Computed values

O on As's site next to S on As's site in zinc-blende GaAs in F-43m (charge +1, spin 1/2, about Cs symmetry, nucleus: As with 4 Ga at 2.45 to 2.46 Å, 6.23 Å from the atom with the most spin, mean of 2 alike) was studied in DFT-HSE06 (remark: this charge is never the stable one; the isotropic part lacks core polarization; in a test radical the isotropic part was over 25% off the all-electron value), where its isotropic hyperfine coupling to arsenic-75 equals 38.2 MHz and its axial hyperfine interaction parameter b for ⁷⁵As (where A∥ = a + 2b) equals 6.05 MHz.
Within HISS + transition-state theory with a kT/h prefactor, O-vacancy defect near the interface between Al2O3 and Al0.25Ga0.75N(0001) (1.7 Å into the amorphous Al2O3 from interface 2, the N face, (000-1), of Al0.25Ga0.75N against Al2O3, total charge +1, reaction: H in the O vacancy → the vacancy + H on a nearby anion) (remark: one path at one site in one model; a higher saddle may be missing; the products have a lower arrangement; not checked against measurements) is found to have a log10 of the ZPE-corrected reverse rate constant in s⁻¹ at 125 °C of 5.9 and a log10 of the ZPE-corrected reverse rate constant in s⁻¹ at 400 °C of 9.0.
Within rev-vdW-DF2 with spin-orbit coupling, a parallel bilayer of H-WTe2 on SnS2 in AbC BcB stacking (sites lettered from the bottom, anions in capitals, strained to a common lattice) (remark: not checked against measurements; rough, as the gap is nearly or fully closed) is found to have a valence band maximum at the K point with respect to the top-surface vacuum level of -4.708 eV, a fraction of the VBM state localized on layer 1 from the bottom of 0.00 %, a fraction of the VBM state localized on layer 2 from the bottom of 100 %, a conduction band minimum at M relative to the top vacuum level of -4.905 eV, a fraction of the CBM probability density in layer 1 from the bottom of 92 % and a fraction of the CBM probability density in layer 2 from the bottom of 8 %.
WSi2 (C11b), (114)[1-10] symmetric tilt GB, Ta on Si site (substituting for Si 1.7 Å from the boundary plane, one solute atom per 0.82 nm²) was studied in DFT-r2SCAN (remark: not checked against measurements), where its E_seg relative to a substitutional site in bulk WSi2 (negative if bound) equals -0.98 eV.
Within HISS, a complex of one oxygen vacancy and 2 hydrogen atoms near the interface of Al2O3 on the cation-terminated In0.5Ga0.5As(001) surface (0.1 Å into the In0.5Ga0.5As from interface 1, the upper cation-terminated (001) face of In0.5Ga0.5As against Al2O3) (remark: one site in one model; shallow levels aren't counted) is found to have a thermodynamically stable charge state for E_F at the In0.5Ga0.5As valence band maximum of 2 e and a stable charge state for the Fermi level at the In0.5Ga0.5As conduction band minimum of 0.00 e.
The etch step *TaBr3 + *Br → TaBr4(g) (the Ta is an adatom, and takes Br from the terrace) on Br-covered Ta(110) (0.8 Br atoms per nm² on the terrace) (1.23 nm² cell) was studied in rev-vdW-DF2//r2SCAN+rVV10 (remark: not checked against measurements), where its reaction energy, final state the adsorbed product in its most stable form found equals 0.47 eV.
A Sn-for-Si substitution in zircon-type ZrSiO4 (with the pure elements as reservoirs) was studied in rev-vdW-DF2 with HSE06 band edges (remark: not converged with the cell's size; not checked against measurements), where its defect formation energy with E_F halfway between the VBM and CBM equals 6.15 eV and its q minimizing the formation energy E_f(q) at E_F = E_g/2 above the VBM equals 0.00 e.
the (V_O + F) complex near the interface of a Hf0.5Zr0.5O2/SiO2 stack on a Si(001) substrate (0.1 Å into the amorphous Hf0.5Zr0.5O2 from interface 2, the first interface of SiO2 with Hf0.5Zr0.5O2) was studied in DFT-r2SCAN (remark: one site in one model; the defect moves or rebonds away from this site; includes a wider rearrangement of the stack; a lower state of another sort isn't counted; a lower structure may be missing; not checked against measurements), where its passivation energy relative to F2 molecules (negative if exothermic) with the Fermi level at Si midgap equals -5.05 eV and its energy of passivation by HF with elimination of 1/2 H2 (E_F midway between the Si VBM and CBM, negative if exothermic) equals -2.23 eV.
Within HSE06 ΔSCF on r2SCAN+rVV10 geometries, a surface Hf atom (bonded to 6 O, and to Br of the adsorbate; 1.9 Å below the adsorbate-free surface's top heavy atom) beside reacted HBr (split into Br (on Hf) and H (on O)) on hydroxylated (-111) facet of m-HfO2 bearing 2.3 terminal and 2.3 bridging OH groups plus 2.3 adsorbed H2O per nm² (coverage 0.76 per nm²) (remark: its lab check passed, but had no case like this; its calibration, in a metal, may not carry over; other products may be lower; less sure for a transition metal in a compound) is found to have a BE(Hf 4f7/2) relative to E_vac of the surface prior to adsorption (single-line experimental calibration) of 21.01 eV.
Within DFT-PBEsol, a single Mn adatom at a close-packed step on the V(110) surface (remark: the same calculation in r2SCAN+rVV10 missed its lab check on barriers; functionals disagree on its spin) is found to have an energy barrier for adatom hops across the upper terrace of 0.168 eV, an E_d for hopping along the lower side of the step edge of 0.259 eV, an E_a for step descent by exchange (initial state at the upper step edge) of 0.183 eV and a ΔE_ES for the exchange mechanism, E_TS(descent) − E_TS(terrace) of -0.043 eV.
A free-standing 0.79 nm thick (100) film of PtAl2 in Fm-3m (5 atomic layers, both faces Al-terminated) was studied in RPBE on rescaled r2SCAN geometries, where its N(E_F) equals 0.398 states/(eV atom).
Within LAK with a full core hole on r2SCAN geometries, an O atom (neighbours Ga at 1.84 Å (which has 4 O), Ga at 1.89 Å (4 O), Ga at 1.90 Å (4 O)) in non-crystalline Ga-Zn oxide of metal composition Ga:Zn = 1:2 (defect-free, quenched sample 2, 1 eV broadening, energy scale calibrated to ZnO's measured peak) (remark: not checked against measurements; a learned potential made the glass) is found to have an O K-edge absorption cross section at the 1st of 2 peaks of 1.18 Mb and an O K-edge XAS peak cross-section (peak 2 of 2) of 1.22 Mb.
An O atom (bonded to 2 In and 1 Ga; 2.11 Å from the defect) at an O vacancy (charge +2; the missing O was bonded to 1 In and 2 Ga; nearest metals In at 2.1 Å, Ga at 2.2 Å, Ga at 2.4 Å, Ga at 3.0 Å and Ga at 3.7 Å) in amorphous In-Ga oxide (In:Ga = 1:2) was studied in DFT-r2SCAN (remark: such values missed their lab check; a learned potential made the glass; includes a lasting rearrangement of the glass), where its C_Q (e²qQ/h) of ¹⁷O equals 5.54 MHz and its asymmetry parameter η of the electric field gradient tensor equals 0.47.
Within DFT-HSE06, an interfacial Si vacancy (V_Si) at SiO2/Si(001), model 3 (3.4 Å into the Si from interface 1, at a site bonded to 4 Si) (remark: one site in one model; this method missed its lab check) is found to have an isotropic 29Si hyperfine splitting constant of the atom bearing the most spin density, in the -1 charge state of -407.8 MHz.
Ir(C2H4)2(acac) adsorbed on Ir(211) precovered with 4.4 Al per nm² (1.82 nm² cell, acac: acetylacetonate) was studied in rev-vdW-DF2 (remark: an adsorbed state may be short-lived), where its adsorbate Ir–O bond length equals 2.18 Å.
Within ωB97X-D3(BJ), an intermediate of the gas-phase abstraction MoI4 + CH3 → MoI3 + CH3I (quartet, with both the old and the new bonds, off the path) is found to have a S − ΣS(free reactants) at 298 K, 1 bar of -118.3 J/(mol K), a Hirshfeld charge of the first reactant fragment of -0.10 e and a sum of atomic spin populations over the first reactant of 2.99.
Within DFT-r2SCAN, elemental silicon in P63/mmc (hexagonal-diamond structure, in tension along [2-1-10], other stresses relaxed) is found to have an elastic strain energy per atom under a tensile strain of 15% of 195.3 meV atom⁻¹, an elastic strain energy per atom under a tensile strain of 17.5% of 252.3 meV atom⁻¹, an elastic strain energy per atom under a tensile strain of 20% of 312.4 meV atom⁻¹, an elastic strain energy per atom under a tensile strain of 22.5% of 374.0 meV atom⁻¹, an elastic strain energy per atom under a tensile strain of 25% of 435.6 meV atom⁻¹ and an elastic strain energy per atom under a tensile strain of 25.6% of 450.5 meV atom⁻¹.
Within r2SCAN-D4/SMD//B3LYP-D4, the aqueous cleavage of the Ge-H bond of GeH3-H by OH⁻ with N(CH3)4⁺ (3 further explicit waters, etchant at 1 mol/L, its parts already together, associative path) (remark: this method missed its lab check; no saddle was found, so a constrained structure stands in for it) is found to have a Gibbs energy of the Ge–H cleavage transition state (TS2) at 25 °C measured from the reactants at infinite separation of 114.7 kJ mol⁻¹.
An In atom (bonded to 5 O; to 6 O without the defect; 2.43 Å from the defect) at an O vacancy holding one H (charge +1; as H on metal; the missing O was bonded to 1 In, 1 Ga and 2 Zn; nearest metals Zn at 1.9 Å, Zn at 2.0 Å, Ga at 2.1 Å, In at 2.4 Å and In at 3.3 Å) in a-In–Ga–Zn–O with cation ratio In:Ga:Zn = 2:3:1 was studied in HSE06 on r2SCAN geometries (remark: such values missed their lab check, which had only other elements; a learned potential made the glass), where its ¹¹⁵In NMR quadrupolar coupling parameter C_Q equals -439 MHz.
A C atom (in a molecule with no bond to the surface; bonded to 2 H, O and C) of intact adsorbed BuOH on hydroxylated α-Al2O3(0001), with 15.3 bridging OH per nm² (coverage 0.73 per nm²) was studied in r2SCAN on r2SCAN+rVV10 geometries, where its Bader charge on C in the ground state equals 0.58 e, its Bader charge of C with the core hole (hole charge included) equals -0.54 e and its Bader electrons gained by the adsorbate upon core-hole creation (overestimates the charge transfer) equals 0.08.
the first transition state (TS1) along the pathway by which HF breaks the Ge–O bond of Ge(OH)3-OGe(OH)3 (a cluster representing GeO2) in water (1 further explicit water, etchant at 1 mol/L, associative path; at this point: Ge-F forms and H transfer) was studied in ωB97M-V/SMD//B3LYP-D4, where its Wiberg bond index (WBI) for the Ge-O bond to the departing group equals 0.69, its q_IAO(central Ge) equals 1.75 e, its IAO charge on the leaving O equals -0.94 e and its Wiberg bond order (WBO) of the forming germanium–fluorine bond equals 0.20.
An O atom (bonded to 2 Ga at 1.85 to 1.86 Å and 1 Zn at 2.14 Å; 3.2 Å from the defect's centre; 3.5 Å into the amorphous InGaZnO4 from the interface) at an O vacancy with added S (charge 0; 0.7 Å into the amorphous InGaZnO4 from the interface) in a stack of amorphous SiO2 on amorphous InGaZnO4 was studied in PBEsol ΔSCF on HSE06 geometries (remark: atoms' shifts narrowly missed their lab check; one small model of the interface), where its O 1s CLS vs. the same atom with the defect absent equals -0.08 eV, its initial-state part of the defect-induced O 1s BE shift (same atom, with vs. without the defect) equals 0.00 eV and its core-hole screening contribution to the O 1s shift with respect to the same atom in the absence of the defect equals -0.08 eV.
near-interface V_N, Si3N4 on the polar faces of Al0.25Ga0.75N (1.8 Å into the amorphous Si3N4 from interface 2, the N face, (000-1), of Al0.25Ga0.75N against Si3N4, total charge +2, reaction: H in the N vacancy → the vacancy + H on a nearby anion) was studied in r2SCAN + transition-state theory with a kT/h prefactor (remark: one path at one site in one model; not checked against measurements), where its base-10 logarithm of the zero-point-corrected forward rate in s⁻¹ at 125 °C equals -24.9, its base-10 logarithm of the zero-point-corrected forward rate in s⁻¹ at 400 °C equals -9.2, its log10 of the ZPE-corrected reverse rate constant in s⁻¹ at 125 °C equals -0.5 and its log10 of the ZPE-corrected reverse rate constant in s⁻¹ at 400 °C equals 5.2.
An In atom (neighbours O at 2.18, 2.18, 2.19 and 2.22 Å; H at 1.89 and 2.10 Å; nearest metal Zn at 3.00 Å; 1.89 Å from the defect) at an O vacancy holding two H (charge 0; as two H on metals; the missing O was bonded to 3 In and 1 Zn; nearest metals In at 2.0 Å, Zn at 2.1 Å, In at 2.2 Å, In at 2.3 Å and Zn at 3.6 Å) in a-In–Ga–Zn–O with cation ratio In:Ga:Zn = 2:1:2 was studied in HSE06 ΔSCF on r2SCAN geometries (remark: not checked against measurements; a learned potential made the glass), where its In 3d BE shift vs. mean In BE of the defect-free film equals 0.14 eV.
A Zn atom (bonded to 5 O; 3.78 Å from the defect) at an O vacancy holding one H (charge -1; as H on metal; the missing O was bonded to 2 In and 2 Zn; nearest metals Zn at 2.1 Å, Zn at 2.2 Å, In at 2.5 Å, In at 2.5 Å and In at 3.2 Å) in non-crystalline In-Zn oxide of metal composition In:Zn = 2:1 was studied in DFT-r2SCAN (remark: such values missed their lab check; a learned potential made the glass; the structure isn't a minimum in HSE06; it may ionize in a larger cell; metals trap two of the electrons, and in HSE06 such forms are almost never as stable as charge +1; includes a lasting rearrangement of the glass), where its C_Q(⁶⁷Zn) equals 16.7 MHz and its asymmetry parameter η of the electric field gradient tensor equals 0.69.
Gd-doped m-HfO2 (P21/c), 6.25 cat% Gd, with 1.56% compensating O vacancies (clamped to the polar phase's (111) plane at +2% biaxial strain, in its own lowest orientation, one quasi-random Hf30Gd2O63 cell) was studied in HSE06 on r2SCAN+rVV10 geometries (remark: not checked against measurements; 4f levels left out), where its highest occupied electronic level measured from that of the polar Pca2_1 film, with energies lined up at the anions equals -0.13 eV and its E_CBM − E_CBM(polar Pca21 film), aligned at the anions equals 0.23 eV.
Within rev-vdW-DF2, the reaction Ru(C6H6)(chd)* → Ru(cyclo[CCHCHCHCHCH])(chd)* + H* on Al-terminated RuAl(100) precovered with 1.2 chd per nm² (1.61 nm² cell, chd: 1,3-cyclohexadiene) (remark: the barrier may be too low, as DFT didn't follow the whole path) is found to have a carbon-hydrogen distance in the activated complex (bond being broken) of 1.55 Å, a magnitude of the imaginary frequency at the transition state in the rigid-slab approximation of 744 cm^-1, a total net Bader charge of the adsorbed species in the TS geometry of -1.51 e and a zero-point energy correction to the forward activation energy of -0.20 eV.
Within DD-PBE0 on HSE06 geometries, the Li–Zr complex (Li(Ga)–Zr(Ga)) in monoclinic gallium sesquioxide (charge +1, spin 1, on the Ga site with 4 O at a mean 1.84 Å and the Ga site with 6 O at a mean 2.00 Å, about C1 symmetry, nucleus: Zr with 6 O at 2.03 to 2.17 Å, part of the defect, 4.85 Å from the atom with the most spin) is found to have a spin-up minus spin-down electron count in the atom's Voronoi cell of 0.000 electrons.
Within DFT-r2SCAN, H_i in a-In-Hf-Zn-O (In:Hf:Zn = 3:1:2) (charge -1, as a hydroxyl whose O is bonded to In at 2.16 Å, In at 2.30 Å, Hf at 2.32 Å, Zn at 2.43 Å, with the next O 1.51 Å from H) (remark: a learned potential made the glass; this method's wavenumbers just missed their lab check) is found to have a harmonic O-H stretching frequency of 2645 cm^-1, an O–H bond distance of 1.019 Å and a net atomic charge of H from Bader analysis of 0.62 e.
O trapped at a vacancy of Mo in Mo2C in Pbcn (O next to 5 Mo and 2 C) was studied in DFT-r2SCAN, where its closest O-Mo contact equals 2.08 Å, its closest O-C contact equals 2.49 Å and its O–vacancy distance (vacancy on the nearest ideal Mo site) equals 2.05 Å.
the dissociation of adsorbed Si2H6 into SiH3SiH2* and H* on Rh(211) bearing 1.7 hexafluoroacetylacetonate per nm² (1.78 nm² cell, hfac: hexafluoroacetylacetonate) was studied in optB88-vdW//rev-vdW-DF2 (remark: not checked against measurements; an adsorbed state may be short-lived; only a state on top of the layer, and a chemisorbed one may have been missed; it may split as it lands; the layer rearranges into a higher form than its reference, and a lower one may exist; an adsorbate has partly split; the layer has a lower arrangement that the search missed; the search may have missed a lower arrangement of the layer), where its reaction energy at infinite separation of the adsorbed species equals -2.66 eV.
Within harmonic transition-state theory on rev-vdW-DF2, the reaction Sc(N(CH3)2)3* → Sc(N(CH3)2)2* + N(CH3)2* on Al/Sc-terminated Al3Sc(111) precovered with 10.3 H per nm² (2.03 nm² cell) (remark: this method missed its lab check on clean surfaces' barriers; may be too fast, as any rise to the separated fragments isn't counted) is found to have a log10 γ (reaction probability per gas-phase collision with the surface, no blocking by the layer, 300 °C) of 0.0.